Calculated properties

Calculations on Mn substituting for Nb (Mn_Nb) in niobium monoxide (NbO) [Pm-3m] (site fraction 1/12) with r2SCAN meta-GGA yield an average DOS within approximately ±0.4 eV of the Fermi level of 0.340 states/eV per atom, a spin polarization ratio near the Fermi energy of 8.38 %, a net spin magnetisation per cell of 3.26 μB and a largest local spin magnetic moment μ_spin of 3.691 μB. With HSE06 hybrid DFT, we obtain for YCuZn [P31m] an average DOS within approximately ±0.4 eV of the Fermi level of 0.577 states/eV per atom. Calculations on half-Heusler MnPtSn [F-43m] with r2SCAN meta-GGA yield an average DOS within approximately ±0.4 eV of the Fermi level of 0.522 states/eV per atom, a spin polarization ratio near the Fermi energy of -15.98 %, a modulus of rigidity (Hill average) of 31.63 GPa, a Hill Young's modulus E_H of 87.11 GPa, an elastic modulus C11 of 154.1 GPa and an elastic modulus C12 of 99.67 GPa. Calculations on As substituting for S (As_S) (site 4 of 4) in TaSn3S8 [P-3m1] (site fraction 1/24) with r2SCAN meta-GGA yield an average DOS within approximately ±0.4 eV of the Fermi level of 0.268 states/eV per atom. Calculations on a neutral C-on-N antisite (C_N) in Ti6CN2O3 [P-1] (36-atom simulation cell) with HSE06 hybrid DFT yield an average DOS within approximately ±0.4 eV of the Fermi level of 0.322 states/eV per atom. With MS-PBEl, we obtain for As substituting for Se (As_Se) (next to 1 V and 2 Zr) in ZrVSe4 [P2/m] (25% As doping) an average DOS within approximately ±0.4 eV of the Fermi level of 0.470 states/eV per atom, a spin polarization ratio near the Fermi energy of 40.67 %, a net spin magnetisation per cell of 0.640 μB and a largest local spin magnetic moment μ_spin of 0.991 μB. Calculations on Zr substituting for Hf (Zr_Hf) (next to 4 C and 1 N) in Hf8C4N3 [C2/m] (site fraction 1/16) with BEEF-vdW yield an average DOS within approximately ±0.4 eV of the Fermi level of 0.247 states/eV per atom. Calculations on neutral B in an interstitial position (B_i) in Y6Ge2As3Se [P-1] (36-atom simulation cell) with DFT-LDA yield an average DOS within approximately ±0.4 eV of the Fermi level of 0.284 states/eV per atom.